[HSE06 hybrid DFT] 2H-aluminium nitride, P incorporated on the Al sublattice (PAl), charge -3, spin 1/2, about C1 symmetry, nucleus: Al with 4 N at 1.86 to 1.92 Å and 1 P at 2.55 Å, 2.55 Å from the atom with the most spin (remark: this charge is never the stable one; rough, as it's sensitive to the k-mesh; the isotropic part lacks core polarization): isotropic ²⁷Al hyperfine coupling a = -7.50 MHz, axial ²⁷Al hyperfine coupling b (A∥ = a + 2b) = 1.20 MHz
[r2SCAN on HSE06 geometries] α-aluminum(III) oxide, vacancy-N pair (VAl–NO), charge -3, spin 1/2, about C1 symmetry, nucleus: Al with 1 N at 1.82 Å and 5 O at 1.89 to 2.01 Å, 1.82 Å from the atom with the most spin (remark: the isotropic part lacks core polarization): isotropic ²⁷Al hyperfine coupling a = -42.9 MHz, axial ²⁷Al hyperfine coupling b (A∥ = a + 2b) = -0.76 MHz